Calculated properties

[r²SCAN+rVV10] Fm3̄m TiN(100)/Fm3̄m VN(100): ideal work of separation = 3.04 J m-2, minimum atom–atom distance between film and substrate = 2.03 angstrom, contact potential V_c = -0.969 eV
[r²SCAN+rVV10] P2₁/m TiS₃(001)/P3̄m1 Cs₂PtC₂(101̄0): ideal work of separation = 0.416 J m-2, minimum atom–atom distance between film and substrate = 3.48 angstrom, potential step due to the interface dipole = 2.97 eV
[r²SCAN+rVV10] Pm-3m FeNi3(111) on R-3 ZnTiO3(0001) (remark: this method failed a lab check: work of separation): ideal work of separation = 1.30 J m-2
[r²SCAN+rVV10] I4̄2d ZnSiAs₂(110)/P4̄m2 AlInP₂(100) [zincblende (110)], lattice match 2: ideal work of separation = 1.94 J m-2, minimum atom–atom distance between film and substrate = 2.29 angstrom, potential step due to the interface dipole = 0.0757 eV
[r²SCAN+rVV10] Fm3̄m Ba₂MgWO₆(100)/I4̄2d AgGaS₂(101): ideal work of separation = 0.971 J m-2, minimum atom–atom distance between film and substrate = 1.80 angstrom, potential step due to the interface dipole = -2.30 eV
[r²SCAN+rVV10] Pmc2₁ InGaN₂(100) [wurtzite (11-20)]/Fm3̄m Be₂C(111): ideal work of separation = 2.04 J m-2, minimum atom–atom distance between film and substrate = 1.66 angstrom, potential step due to the interface dipole = 0.247 eV
[r²SCAN+rVV10] Fd3̄m MgRh₂O₄(111)/P6₃/mmc ScAl₃C₃(0001): ideal work of separation = 4.31 J m-2, minimum atom–atom distance between film and substrate = 1.98 angstrom, potential step due to the interface dipole = -0.0809 eV
[r²SCAN+rVV10] Pnma MgB₄(100)/R3̄c GaBO₃(101̄4): ideal work of separation = 1.08 J m-2, minimum atom–atom distance between film and substrate = 1.96 angstrom, potential step due to the interface dipole = -0.789 eV
[r²SCAN+rVV10] Fm3̄m VH₂(110)/Ama2 Sr₂GeSe₄(010) (remark: this method failed a lab check: work of separation): ideal work of separation = 0.861 J m-2
[r²SCAN+rVV10] F4̄3m AgI(111)B/P6₃/mmc MoSe₂(0001): ideal work of separation = 0.289 J m-2, minimum atom–atom distance between film and substrate = 2.72 angstrom, potential step due to the interface dipole = 0.736 eV
[r²SCAN+rVV10] Fm3̄m Th(111)/Pm3̄m YbIn(111): ideal work of separation = 2.12 J m-2, minimum atom–atom distance between film and substrate = 3.19 angstrom, contact potential V_c = -0.397 eV
[r²SCAN+rVV10] F4̄3m GaAs(100)/I4/mmm Ba₄Sb₂O(001): ideal work of separation = 0.791 J m-2, minimum atom–atom distance between film and substrate = 2.66 angstrom, potential step due to the interface dipole = 1.37 eV
[r²SCAN+rVV10] W(110) deposited on S-terminated 211 MAX-structured Ti₂SC(0001): ideal work of separation = 3.13 J m-2, work of adhesion W_ad (at most 2γ_metal) = 3.13 J m-2, contact angle (CA) = 102 deg, vertical distance across the interface = 1.85 angstrom
[r²SCAN+rVV10] P6₃/mmc Ti₂AlN(0001)/P3̄m1 CaMg₂As₂(0001) (remark: this method failed a lab check: work of separation): ideal work of separation = 1.98 J m-2
[r²SCAN+rVV10] I4/mmm Li₂CN₂(101)/R3m GeTe(112̄0): ideal work of separation = 0.279 J m-2, minimum atom–atom distance between film and substrate = 2.15 angstrom, potential step due to the interface dipole = -0.993 eV
[r²SCAN+rVV10] P6₃/mmc MoTe₂(0001)/P6₃mc CdS(101̄0): ideal work of separation = 0.282 J m-2, minimum atom–atom distance between film and substrate = 3.35 angstrom, potential step due to the interface dipole = -0.496 eV
[r²SCAN+rVV10] R3m Ga₃PO₇(112̄0)/Fm3̄m CaF₂(111): ideal work of separation = 1.11 J m-2, minimum atom–atom distance between film and substrate = 1.84 angstrom, potential step due to the interface dipole = 1.25 eV
[r²SCAN+rVV10] P6₃/mmc Cr₂AlC(0001)/I4̄3m Pd₁₆S₇(110): ideal work of separation = 3.95 J m-2, minimum atom–atom distance between film and substrate = 2.22 angstrom, contact potential V_c = -0.743 eV
[r²SCAN+rVV10] P63/mmc Zr(10-11) on Fm-3m Au(110), fit 3: ideal work of separation = 4.02 J m-2, minimum atom–atom distance between film and substrate = 2.76 angstrom, contact potential V_c = -1.25 eV
[r²SCAN+rVV10] Fddd Ag₂SeO₄(011)/Pa3̄ PtP₂(110): ideal work of separation = 1.48 J m-2, minimum atom–atom distance between film and substrate = 2.30 angstrom, potential step due to the interface dipole = 0.115 eV
[r²SCAN+rVV10] Fm-3m Rb2PtCl6(110) on Fd-3m Si(110), fit 2: ideal work of separation = 0.626 J m-2, minimum atom–atom distance between film and substrate = 2.12 angstrom, potential step due to the interface dipole = 0.897 eV
[r²SCAN+rVV10] Im-3m Ta(110) on Fm-3m HfN(100), fit 2: ideal work of separation = 3.02 J m-2, minimum atom–atom distance between film and substrate = 2.31 angstrom, contact potential V_c = 2.79 eV
[r²SCAN+rVV10] R3̄m TlSbTe₂(0001)/P6₃/mmc WSe₂(0001): ideal work of separation = 0.246 J m-2, minimum atom–atom distance between film and substrate = 3.34 angstrom, potential step due to the interface dipole = -0.223 eV
[r²SCAN+rVV10] P4₁2₁2 TeO₂(101)/R3̄c Ga₂O₃(0001): ideal work of separation = 1.17 J m-2, minimum atom–atom distance between film and substrate = 1.89 angstrom, potential step due to the interface dipole = -1.13 eV
[r²SCAN+rVV10] R3̄m Ti₅Al₂C₃(0001)/Fm3̄m HfN(100): ideal work of separation = 2.47 J m-2, minimum atom–atom distance between film and substrate = 2.88 angstrom, contact potential V_c = 2.50 eV
[r²SCAN+rVV10] P6₃/mmc BN(0001)/R3̄m Cs₂O(0001): ideal work of separation = 0.256 J m-2, minimum atom–atom distance between film and substrate = 3.54 angstrom, potential step due to the interface dipole = -0.00835 eV
[r²SCAN+rVV10] Im-3m Li(111) on Pm-3m CuAu3(111): ideal work of separation = 2.27 J m-2, minimum atom–atom distance between film and substrate = 2.48 angstrom, contact potential V_c = -2.27 eV
[r²SCAN+rVV10] I4̄2d CuBS₂(101)/Fm3̄m SrSe(100): ideal work of separation = 0.965 J m-2, minimum atom–atom distance between film and substrate = 2.34 angstrom, potential step due to the interface dipole = 1.19 eV
[r²SCAN+rVV10] P21/m TiS3(001) on F-43m AlAs(110): ideal work of separation = 0.227 J m-2, minimum atom–atom distance between film and substrate = 2.58 angstrom, potential step due to the interface dipole = -0.527 eV
[r²SCAN+rVV10] P2₁3 CoSi(100)/Pm3̄m SrTiO₃(100) (remark: this method failed a lab check: work of separation): ideal work of separation = 1.53 J m-2
[r²SCAN+rVV10] C2/m SrBi₂O₄(100)/R3̄c PrAlO₃(101̄4), lattice match 2: ideal work of separation = 0.437 J m-2, minimum atom–atom distance between film and substrate = 2.57 angstrom, potential step due to the interface dipole = -0.797 eV
[r²SCAN+rVV10] P2₁2₁2₁ ZnO₂H₂(010)/P6₃/mmc AgCoO₂(0001): ideal work of separation = 1.02 J m-2, minimum atom–atom distance between film and substrate = 2.11 angstrom, potential step due to the interface dipole = 0.779 eV